## rhombohedral Hf2MoMn3 [R-3m]
DFT-PBEsol results
net moment: 0.4 μB/atom

## tetragonal FePt2Zn [P4/mmm], -1.2% biaxial strain in the (001) plane
DFT-PBEsol results
net moment: 0.8 μB/atom

## trigonal CoAg2CuIn2 [P3m1]
MS-PBEl results
net moment: 0.3 μB/atom

## Ti2Fe7 [Fmmm]
DFT (LDA) results
net moment: 1.1 μB/atom

## Re3S3SeTe2 [Cm]
HSE06+D3(BJ) results
net moment: 0.1 μB/atom

## orthorhombic ZrTaVMoS8 [Pmm2]
DFT-r2SCAN results
net moment: 0.1 μB/atom

## YTiBr6 [Fm-3m]
PBEsol+SOC results
net moment: 0.1 μB/atom

## CrPt2Ga [P4/mmm]
v2-sregTM results
net moment: 0.0 μB/atom

## monoclinic Fe10Si [C2/m], spins ferromagnetic
DFT-r2SCAN results
net moment: 2.3 μB/atom

## C4H12Br4FeP [F-43m], +2% biaxial strain in the (001) plane
DFT (LDA) results
net moment: 0.2 μB/atom

## LaVNO [P4/mmm]
DFT-HSE06 results
net moment: 0.0 μB/atom

## Ba2IrZnO6 [Fm-3m]
MS1 results
net moment: 0.3 μB/atom